1. MnAl₃ (Fmmm, orthorhombic): DFT-r2SCAN magnetic moment 0.48 μB/atom
2. Al₂SiTe (I4̄2d, tetragonal): DFT-PBEsol hole effective mass (harmonic mean over directions) 0.244 mₑ, G_VRH 29.11 GPa, VRH Young's modulus 74.56 GPa, C11 82.57 GPa, C12 43.63 GPa
3. LaPtSn₂ (P2₁/m, monoclinic): r²SCAN+SOC mean density of states in a window of roughly ±0.4 eV centred on EF 0.354 states/eV per atom
4. Sc2NiAl4Si2 (I4/mmm): DFT-PBEsol V/N 16.2 Å³ per atom